{"formula": "Al1 Si2 Zr2", "sg": "No. 71", "xc": "PET-OMAD-S (machine-learned potential)", "formation enthalpy [eV/atom]": -0.8}
{"formula": "Cd1 Cs1 Li1 O2", "sg": "No. 12", "xc": "vdW-DF-C09", "formation enthalpy [eV/atom]": -1.6}
{"formula": "Bi1 In1 S1", "sg": "No. 12", "xc": "vdW-DF-cx", "remark": "doubtful: it includes the strain energy of another functional's geometry", "formation enthalpy [eV/atom]": -0.3}
{"formula": "Ag2 In3", "sg": "No. 12", "xc": "TM", "remark": "doubtful: it includes the strain energy of another functional's geometry", "formation enthalpy [eV/atom]": 0.0}
{"formula": "Al1 Ir2 Mg2", "sg": "No. 71", "xc": "DFT (PBEsol)", "formation enthalpy [eV/atom]": -0.5}
{"formula": "Ge4 Nb3 Ta1 Y2", "sg": "No. 21", "xc": "DFT (r2SCAN)", "formation enthalpy [eV/atom]": -0.7}
{"formula": "SrGeN2", "sg": "P21/c", "xc": "DFT (LDA)", "remark": "doubtful: it includes the strain energy of another functional's geometry", "formation enthalpy [eV/atom]": -0.8}
{"formula": "Mo2 Sn1 V3", "sg": "No. 65", "xc": "DFT (r2SCAN)", "formation enthalpy [eV/atom]": -0.1}
{"formula": "Ni5 Rh6", "sg": "No. 2", "xc": "hybrid DFT (HSE06)", "remark": "doubtful: it includes the strain energy of another functional's geometry", "formation enthalpy [eV/atom]": -0.1}
{"formula": "ZrTiTa2Ge2", "sg": "Cmcm", "xc": "PET-OMat-S (machine-learned potential)", "formation enthalpy [eV/atom]": -0.5}
{"formula": "Mo4 S1 Se6 Te1", "sg": "No. 1", "xc": "DFT (LDA)", "remark": "doubtful: it includes the strain energy of another functional's geometry", "formation enthalpy [eV/atom]": -0.6}
{"formula": "Li2 O4 Pd1 Zn1", "sg": "No. 10", "xc": "MACE-MPA-0 (machine-learned potential)", "formation enthalpy [eV/atom]": -1.4}